Calculated properties

## Ir₂Sc₂Ba₃O₁₂ in Pn3̄m
r2SCAN results
maximum local moment m_max: 1.06 Bohr magnetons
saturation magnetisation μ_0M_s: 0.00 T
energy by which FM order is favored over the best competing order: -102 meV per magnetic atom

## Mg2HfMoCo4 in P4/mmm
r2SCAN results
maximum local moment m_max: 1.34 Bohr magnetons
saturation magnetisation μ_0M_s: 0.00 T
absolute value of the spin polarization at EF: 0.00 %
energy by which FM order is favored over the best competing order: -76 meV per magnetic atom

## Li2Y2FeS5 in Cm
r2SCAN results
remark: the magnetic order is undecided
maximum local moment m_max: 3.22 Bohr magnetons
saturation magnetisation μ_0M_s: 0.00 T

## Cr₃SrSi in Pmma
r2SCAN results
maximum local moment m_max: 2.90 Bohr magnetons
saturation magnetisation μ_0M_s: 0.00 T
absolute value of the spin polarization at EF: 0.00 %

## Fe₂NbLiP₂ in P2₁/m
r2SCAN results
maximum local moment m_max: 2.33 Bohr magnetons
saturation magnetisation μ_0M_s: 0.05 T
absolute value of the spin polarization at EF: 18 %
energy by which FM order is favored over the best competing order: -70 meV per magnetic atom

## CuHfSnO5 in Cc
r²SCAN+rVV10 results
maximum local moment m_max: 0.69 Bohr magnetons
saturation magnetisation μ_0M_s: 0.12 T
energy by which FM order is favored over the best competing order: 1.3 meV per magnetic atom

## V₃Si₂O₈ in C2
r²SCAN+U results
maximum local moment m_max: 1.82 Bohr magnetons
saturation magnetisation μ_0M_s: 0.00 T
energy by which FM order is favored over the best competing order: -125 meV per magnetic atom

## FeBaAs₂ in Imm2
r2SCAN results
maximum local moment m_max: 2.96 Bohr magnetons
saturation magnetisation μ_0M_s: 0.00 T
energy by which FM order is favored over the best competing order: -318 meV per magnetic atom

## CrMn₂TeS₂ in Ibam
r2SCAN results
maximum local moment m_max: 4.07 Bohr magnetons
saturation magnetisation μ_0M_s: 0.00 T
energy by which FM order is favored over the best competing order: -156 meV per magnetic atom

## Sc6MnNi in P21/m
r2SCAN results
maximum local moment m_max: 3.66 Bohr magnetons
saturation magnetisation μ_0M_s: 0.00 T
absolute value of the spin polarization at EF: 0.00 %
energy by which FM order is favored over the best competing order: -26 meV per magnetic atom

## CrZrAs in Pnma
r2SCAN results
maximum local moment m_max: 2.93 Bohr magnetons
saturation magnetisation μ_0M_s: 0.00 T
absolute value of the spin polarization at EF: 0.00 %
energy by which FM order is favored over the best competing order: -194.1 meV per magnetic atom

## MgOs2O6 in P42/mnm
HSE06 results
maximum local moment m_max: 1.25 Bohr magnetons
saturation magnetisation μ_0M_s: 0.00 T
energy by which FM order is favored over the best competing order: -339 meV per magnetic atom